Simulation summary

[DFT (LDA)] cubic HfPtNiZn (F-43m), +2% biaxial (111) strain at constant perpendicular cell length: calculated band gap = 0.00 eV
[TASK] monoclinic AlGa2P2Sb (Cm), -1% isotropic strain within the (100) plane: calculated band gap = 1.43 eV